## CaCuIn2 (Cmcm), r2SCAN structure, axes a < c < b
PBEsol + Boltzmann transport with a constant mean free path results
remark: the same calculation in r2SCAN missed its lab check
ordinary low-field Hall coefficient R_H for B ∥ a at 295 K (negative for electrons): -3.02 ×10⁻¹⁰ m³/C
weak-field ordinary Hall coefficient at 295 K with the magnetic field along the b axis: 3.43 ×10⁻¹⁰ m³/C
low-field ordinary Hall coeff. (295 K, B ∥ c, n-type negative): 2.53 ×10⁻¹⁰ m³/C
directionally averaged low-field Hall coefficient R_0 at T = 295 K: 0.982 ×10⁻¹⁰ m³/C

## orthorhombic YNiC2 (Amm2, No. 38), r2SCAN structure, axes a < b < c
HSE06 + Boltzmann transport with a constant mean free path results
remark: the same calculation in r2SCAN missed its lab check; the lattice has imaginary phonons at 295 K in one or more functionals; a component's sign depends on the scattering that is assumed; so anisotropic that a polycrystal's value can lie far from the mean
ordinary low-field Hall coefficient R_H for B ∥ a at 295 K (negative for electrons): 32.6 ×10⁻¹⁰ m³/C
weak-field ordinary Hall coefficient at 295 K with the magnetic field along the b axis: -3.20 ×10⁻¹⁰ m³/C
low-field ordinary Hall coeff. (295 K, B ∥ c, n-type negative): -1.13 ×10⁻¹⁰ m³/C
directionally averaged low-field Hall coefficient R_0 at T = 295 K: 9.41 ×10⁻¹⁰ m³/C

## tetragonal LuNi4As2 (P42/mnm, No. 136), r2SCAN structure
r²SCAN + Boltzmann transport with a constant relaxation time results
remark: this method missed its lab check on Hall coefficients for a constant mean free path; the mean Hall coefficient's sign depends on the scattering that is assumed; so anisotropic that a polycrystal's value can lie far from the mean
ordinary low-field Hall coefficient R_H for B ∥ a at 295 K (negative for electrons): 0.939 ×10⁻¹⁰ m³/C
low-field ordinary Hall coeff. (295 K, B ∥ c, n-type negative): 6.18 ×10⁻¹⁰ m³/C
directionally averaged low-field Hall coefficient R_0 at T = 295 K: 2.69 ×10⁻¹⁰ m³/C

## lacunar spinel GaTa4Se8, r2SCAN structure
PBEsol + Boltzmann transport with a constant relaxation time results
remark: the same calculation in r2SCAN missed its lab check on Hall coefficients for a constant mean free path
ordinary low-field Hall coefficient R_H at 295 K (negative for electrons): -20.5 ×10⁻¹⁰ m³/C

## monoclinic Rb3Cu8Se6 (C2/m, No. 12), r2SCAN structure, axes b < c < a
HSE06 + Boltzmann transport with a constant relaxation time results
remark: the same calculation in r2SCAN missed its lab check on Hall coefficients for a constant mean free path; so anisotropic that a polycrystal's value can lie far from the mean; numerically unsure, as it hardly conducts in one direction
directionally averaged low-field Hall coefficient R_0 at T = 295 K: 0.535 ×10⁻¹⁰ m³/C

## WAs2 (C2/m), r2SCAN structure, axes b < c < a
r²SCAN+SOC + Boltzmann transport with a constant mean free path results
remark: the same calculation in r2SCAN missed its lab check; a component's sign depends on the scattering that is assumed; so anisotropic that a polycrystal's value can lie far from the mean
directionally averaged low-field Hall coefficient R_0 at T = 295 K: -1.05 ×10⁻¹⁰ m³/C

## beta-tantalum hemihydride, r2SCAN structure, axes a < b < c
PBEsol + Boltzmann transport with a constant relaxation time results
remark: the same calculation in r2SCAN missed its lab check on Hall coefficients for a constant mean free path
ordinary low-field Hall coefficient R_H for B ∥ a at 295 K (negative for electrons): 1.33 ×10⁻¹⁰ m³/C
weak-field ordinary Hall coefficient at 295 K with the magnetic field along the b axis: 1.14 ×10⁻¹⁰ m³/C
low-field ordinary Hall coeff. (295 K, B ∥ c, n-type negative): 0.531 ×10⁻¹⁰ m³/C
directionally averaged low-field Hall coefficient R_0 at T = 295 K: 1.00 ×10⁻¹⁰ m³/C

## ScCd7 (Cmcm), r2SCAN structure, axes a < c < b
PBEsol + Boltzmann transport with a constant mean free path results
remark: the same calculation in r2SCAN missed its lab check; the mean Hall coefficient's sign depends on the scattering that is assumed
ordinary low-field Hall coefficient R_H for B ∥ a at 295 K (negative for electrons): 0.945 ×10⁻¹⁰ m³/C
weak-field ordinary Hall coefficient at 295 K with the magnetic field along the b axis: -0.899 ×10⁻¹⁰ m³/C
low-field ordinary Hall coeff. (295 K, B ∥ c, n-type negative): 1.26 ×10⁻¹⁰ m³/C
directionally averaged low-field Hall coefficient R_0 at T = 295 K: 0.436 ×10⁻¹⁰ m³/C

## tetragonal Sr4In2N (I41/amd, No. 141), r2SCAN structure
LAK + Boltzmann transport with a constant relaxation time results
remark: the same calculation in r2SCAN missed its lab check on Hall coefficients for a constant mean free path; so anisotropic that a polycrystal's value can lie far from the mean
ordinary low-field Hall coefficient R_H for B ∥ a at 295 K (negative for electrons): 25.2 ×10⁻¹⁰ m³/C
low-field ordinary Hall coeff. (295 K, B ∥ c, n-type negative): 6.48 ×10⁻¹⁰ m³/C
directionally averaged low-field Hall coefficient R_0 at T = 295 K: 19.0 ×10⁻¹⁰ m³/C

## orthorhombic Y3ReB7 (Cmcm, No. 63), r2SCAN structure, axes a < c < b
r²SCAN+SOC + Boltzmann transport with a constant relaxation time results
remark: the same calculation in r2SCAN missed its lab check on Hall coefficients for a constant mean free path; the mean Hall coefficient's sign depends on the scattering that is assumed
ordinary low-field Hall coefficient R_H for B ∥ a at 295 K (negative for electrons): -12.0 ×10⁻¹⁰ m³/C
weak-field ordinary Hall coefficient at 295 K with the magnetic field along the b axis: -6.16 ×10⁻¹⁰ m³/C
low-field ordinary Hall coeff. (295 K, B ∥ c, n-type negative): 6.87 ×10⁻¹⁰ m³/C
directionally averaged low-field Hall coefficient R_0 at T = 295 K: -3.75 ×10⁻¹⁰ m³/C

## tetragonal SrRu2P2 (I4/mmm, No. 139), r2SCAN structure
PBEsol + Boltzmann transport with a constant mean free path results
remark: the same calculation in r2SCAN missed its lab check
ordinary low-field Hall coefficient R_H for B ∥ a at 295 K (negative for electrons): 4.24 ×10⁻¹⁰ m³/C
low-field ordinary Hall coeff. (295 K, B ∥ c, n-type negative): -4.04 ×10⁻¹⁰ m³/C
directionally averaged low-field Hall coefficient R_0 at T = 295 K: 1.48 ×10⁻¹⁰ m³/C

## cubic rhenium(VI) oxide
PBEsol + Boltzmann transport with electron-phonon scattering results
remark: the same calculation in r2SCAN missed its lab check on Hall coefficients for a constant mean free path
ordinary low-field Hall coefficient R_H at 295 K (negative for electrons): -2.75 ×10⁻¹⁰ m³/C
Hall mobility limited by electron-phonon scattering at T = 295 K: 56 cm² V⁻¹ s⁻¹

## hexagonal V2GaC (P63/mmc, No. 194), r2SCAN structure
PBEsol + Boltzmann transport with a constant relaxation time results
remark: the same calculation in r2SCAN missed its lab check on Hall coefficients for a constant mean free path
ordinary low-field Hall coefficient R_H for B ∥ a at 295 K (negative for electrons): -3.44 ×10⁻¹⁰ m³/C
low-field ordinary Hall coeff. (295 K, B ∥ c, n-type negative): -0.002 ×10⁻¹⁰ m³/C
directionally averaged low-field Hall coefficient R_0 at T = 295 K: -2.30 ×10⁻¹⁰ m³/C

## cubic indium(II) telluride (Fm-3m, No. 225), r2SCAN structure
LAK + Boltzmann transport with a constant mean free path results
remark: the same calculation in r2SCAN missed its lab check; without dispersion, so weakly bound layers or chains may lie too far apart
ordinary low-field Hall coefficient R_H at 295 K (negative for electrons): -3.69 ×10⁻¹⁰ m³/C

## orthorhombic Y3Os (Pnma, No. 62), r2SCAN structure, axes c < a < b
LAK + Boltzmann transport with a constant mean free path results
remark: the same calculation in r2SCAN missed its lab check
ordinary low-field Hall coefficient R_H for B ∥ a at 295 K (negative for electrons): -1.16 ×10⁻¹⁰ m³/C
weak-field ordinary Hall coefficient at 295 K with the magnetic field along the b axis: -13.0 ×10⁻¹⁰ m³/C
low-field ordinary Hall coeff. (295 K, B ∥ c, n-type negative): -0.533 ×10⁻¹⁰ m³/C
directionally averaged low-field Hall coefficient R_0 at T = 295 K: -4.91 ×10⁻¹⁰ m³/C

## orthorhombic W2OsB2 (Pnnm, No. 58), r2SCAN structure, axes c < a < b
r²SCAN+SOC + Boltzmann transport with a constant mean free path results
remark: the same calculation in r2SCAN missed its lab check; the mean Hall coefficient's sign depends on the scattering that is assumed
ordinary low-field Hall coefficient R_H for B ∥ a at 295 K (negative for electrons): -0.229 ×10⁻¹⁰ m³/C
weak-field ordinary Hall coefficient at 295 K with the magnetic field along the b axis: 0.887 ×10⁻¹⁰ m³/C
low-field ordinary Hall coeff. (295 K, B ∥ c, n-type negative): 0.728 ×10⁻¹⁰ m³/C
directionally averaged low-field Hall coefficient R_0 at T = 295 K: 0.462 ×10⁻¹⁰ m³/C

## marcasite-type nickel diantimonide, r2SCAN structure, axes c < a < b
HSE06 + Boltzmann transport with a constant mean free path results
remark: the same calculation in r2SCAN missed its lab check; the mean Hall coefficient's sign depends on the scattering that is assumed
ordinary low-field Hall coefficient R_H for B ∥ a at 295 K (negative for electrons): -1.23 ×10⁻¹⁰ m³/C
weak-field ordinary Hall coefficient at 295 K with the magnetic field along the b axis: 1.63 ×10⁻¹⁰ m³/C
low-field ordinary Hall coeff. (295 K, B ∥ c, n-type negative): -3.65 ×10⁻¹⁰ m³/C
directionally averaged low-field Hall coefficient R_0 at T = 295 K: -1.09 ×10⁻¹⁰ m³/C

## cubic Na3AgIn2 (Fd-3m, No. 227), r2SCAN structure
LAK + Boltzmann transport with a constant mean free path results
remark: the same calculation in r2SCAN missed its lab check; may not be converged
ordinary low-field Hall coefficient R_H at 295 K (negative for electrons): 4.51 ×10⁻¹⁰ m³/C

## alpha-Ta3Ge, r2SCAN structure
HSE06 + Boltzmann transport with a constant relaxation time results
remark: the same calculation in r2SCAN missed its lab check on Hall coefficients for a constant mean free path
ordinary low-field Hall coefficient R_H for B ∥ a at 295 K (negative for electrons): 11.8 ×10⁻¹⁰ m³/C
low-field ordinary Hall coeff. (295 K, B ∥ c, n-type negative): -1.10 ×10⁻¹⁰ m³/C
directionally averaged low-field Hall coefficient R_0 at T = 295 K: 7.51 ×10⁻¹⁰ m³/C

## orthorhombic CaAu (Cmcm, No. 63), r2SCAN structure, axes a < c < b
PBEsol + Boltzmann transport with a constant mean free path results
remark: the same calculation in r2SCAN missed its lab check; a component's sign depends on the scattering that is assumed
ordinary low-field Hall coefficient R_H for B ∥ a at 295 K (negative for electrons): -0.368 ×10⁻¹⁰ m³/C
weak-field ordinary Hall coefficient at 295 K with the magnetic field along the b axis: 0.417 ×10⁻¹⁰ m³/C
low-field ordinary Hall coeff. (295 K, B ∥ c, n-type negative): -1.70 ×10⁻¹⁰ m³/C
directionally averaged low-field Hall coefficient R_0 at T = 295 K: -0.551 ×10⁻¹⁰ m³/C

## CaIrSn2 (Cmcm), r2SCAN structure, axes a < c < b
HSE06 + Boltzmann transport with a constant relaxation time results
remark: the same calculation in r2SCAN missed its lab check on Hall coefficients for a constant mean free path
ordinary low-field Hall coefficient R_H for B ∥ a at 295 K (negative for electrons): 5.14 ×10⁻¹⁰ m³/C
weak-field ordinary Hall coefficient at 295 K with the magnetic field along the b axis: 4.86 ×10⁻¹⁰ m³/C
low-field ordinary Hall coeff. (295 K, B ∥ c, n-type negative): 3.25 ×10⁻¹⁰ m³/C
directionally averaged low-field Hall coefficient R_0 at T = 295 K: 4.42 ×10⁻¹⁰ m³/C

## Y2Al (Pnma), r2SCAN structure, axes b < a < c
r²SCAN+SOC + Boltzmann transport with a constant mean free path results
remark: the same calculation in r2SCAN missed its lab check
ordinary low-field Hall coefficient R_H for B ∥ a at 295 K (negative for electrons): 1.28 ×10⁻¹⁰ m³/C
weak-field ordinary Hall coefficient at 295 K with the magnetic field along the b axis: 4.67 ×10⁻¹⁰ m³/C
low-field ordinary Hall coeff. (295 K, B ∥ c, n-type negative): -11.5 ×10⁻¹⁰ m³/C
directionally averaged low-field Hall coefficient R_0 at T = 295 K: -1.84 ×10⁻¹⁰ m³/C

## rhombohedral Ca3Ni7B2 (R-3m, No. 166), r2SCAN structure
PBEsol + Boltzmann transport with a constant mean free path results
remark: the same calculation in r2SCAN missed its lab check; so anisotropic that a polycrystal's value can lie far from the mean
ordinary low-field Hall coefficient R_H for B ∥ a at 295 K (negative for electrons): -12.4 ×10⁻¹⁰ m³/C
low-field ordinary Hall coeff. (295 K, B ∥ c, n-type negative): 0.998 ×10⁻¹⁰ m³/C
directionally averaged low-field Hall coefficient R_0 at T = 295 K: -7.96 ×10⁻¹⁰ m³/C

## YNb6Sn6 (P6/mmm), r2SCAN structure
r²SCAN+SOC + Boltzmann transport with a constant relaxation time results
remark: the same calculation in r2SCAN missed its lab check on Hall coefficients for a constant mean free path
ordinary low-field Hall coefficient R_H for B ∥ a at 295 K (negative for electrons): -3.94 ×10⁻¹⁰ m³/C
low-field ordinary Hall coeff. (295 K, B ∥ c, n-type negative): 6.39 ×10⁻¹⁰ m³/C
directionally averaged low-field Hall coefficient R_0 at T = 295 K: -0.496 ×10⁻¹⁰ m³/C

## cubic LuAu2In (Fm-3m, No. 225), r2SCAN structure
r²SCAN + Boltzmann transport with a constant relaxation time results
remark: this method missed its lab check on Hall coefficients for a constant mean free path; the mean Hall coefficient's sign depends on the scattering that is assumed
ordinary low-field Hall coefficient R_H at 295 K (negative for electrons): -0.136 ×10⁻¹⁰ m³/C

## hexagonal barium silicide (P6/mmm, No. 191), r2SCAN structure
r²SCAN + Boltzmann transport with a constant relaxation time results
remark: this method missed its lab check on Hall coefficients for a constant mean free path; the lattice has imaginary phonons at 295 K in one or more functionals; so anisotropic that a polycrystal's value can lie far from the mean
ordinary low-field Hall coefficient R_H for B ∥ a at 295 K (negative for electrons): -0.980 ×10⁻¹⁰ m³/C
low-field ordinary Hall coeff. (295 K, B ∥ c, n-type negative): -0.884 ×10⁻¹⁰ m³/C
directionally averaged low-field Hall coefficient R_0 at T = 295 K: -0.948 ×10⁻¹⁰ m³/C

## monoclinic Ni4B3, r2SCAN structure, axes b < a < c
LAK + Boltzmann transport with a constant relaxation time results
remark: the same calculation in r2SCAN missed its lab check on Hall coefficients for a constant mean free path; a component's sign depends on the scattering that is assumed
directionally averaged low-field Hall coefficient R_0 at T = 295 K: 0.486 ×10⁻¹⁰ m³/C

## tetragonal Na2PdH2 (I4/mmm, No. 139), r2SCAN structure
HSE06 + Boltzmann transport with a constant mean free path results
remark: the same calculation in r2SCAN missed its lab check; so anisotropic that a polycrystal's value can lie far from the mean
ordinary low-field Hall coefficient R_H for B ∥ a at 295 K (negative for electrons): -203 ×10⁻¹⁰ m³/C
low-field ordinary Hall coeff. (295 K, B ∥ c, n-type negative): -13.4 ×10⁻¹⁰ m³/C
directionally averaged low-field Hall coefficient R_0 at T = 295 K: -140 ×10⁻¹⁰ m³/C

## orthorhombic La4C2Cl5 (Immm, No. 71), r2SCAN structure, axes a < b < c
HSE06 + Boltzmann transport with a constant relaxation time results
remark: the same calculation in r2SCAN missed its lab check on Hall coefficients for a constant mean free path; without dispersion, so weakly bound layers or chains may lie too far apart; a component's sign depends on the scattering that is assumed; may not be converged; so anisotropic that a polycrystal's value can lie far from the mean; numerically unsure, as it hardly conducts in one direction
ordinary low-field Hall coefficient R_H for B ∥ a at 295 K (negative for electrons): -35.9 ×10⁻¹⁰ m³/C
weak-field ordinary Hall coefficient at 295 K with the magnetic field along the b axis: -20.3 ×10⁻¹⁰ m³/C
low-field ordinary Hall coeff. (295 K, B ∥ c, n-type negative): -20.1 ×10⁻¹⁰ m³/C
directionally averaged low-field Hall coefficient R_0 at T = 295 K: -25.4 ×10⁻¹⁰ m³/C

## orthorhombic elemental iodine (Immm, No. 71), r2SCAN structure, axes a < b < c
HSE06 + Boltzmann transport with a constant relaxation time results
remark: the same calculation in r2SCAN missed its lab check on Hall coefficients for a constant mean free path; without dispersion, so weakly bound layers or chains may lie too far apart; the lattice has imaginary phonons at 295 K in one or more functionals; a component's sign depends on the scattering that is assumed; so anisotropic that a polycrystal's value can lie far from the mean; numerically unsure, as it hardly conducts in one direction
ordinary low-field Hall coefficient R_H for B ∥ a at 295 K (negative for electrons): 8.42 ×10⁻¹⁰ m³/C
weak-field ordinary Hall coefficient at 295 K with the magnetic field along the b axis: -0.378 ×10⁻¹⁰ m³/C
low-field ordinary Hall coeff. (295 K, B ∥ c, n-type negative): 0.848 ×10⁻¹⁰ m³/C
directionally averaged low-field Hall coefficient R_0 at T = 295 K: 2.96 ×10⁻¹⁰ m³/C

## NaAg2 (Fd-3m), r2SCAN structure
r²SCAN + Boltzmann transport with a constant relaxation time results
remark: this method missed its lab check on Hall coefficients for a constant mean free path
ordinary low-field Hall coefficient R_H at 295 K (negative for electrons): -1.07 ×10⁻¹⁰ m³/C

## hexagonal LaAuSn (P63mc, No. 186), r2SCAN structure
r²SCAN + Boltzmann transport with a constant mean free path results
remark: this method missed its lab check; its Fermi surface is small, so slight doping could change this greatly
ordinary low-field Hall coefficient R_H for B ∥ a at 295 K (negative for electrons): 2.21 ×10⁻¹⁰ m³/C
low-field ordinary Hall coeff. (295 K, B ∥ c, n-type negative): 273 ×10⁻¹⁰ m³/C
directionally averaged low-field Hall coefficient R_0 at T = 295 K: 92.5 ×10⁻¹⁰ m³/C